[SCAN] Ga₄P₃As in Cm (remark: doubtful: it includes the strain energy of another functional's geometry): formation enthalpy = -0.43 eV/atom
[WC] TaW4Ru3 in Cmmm, on the lattice of TaW4Mo3: N(E) within ~0.2 eV of EF = 1.241 states/eV per atom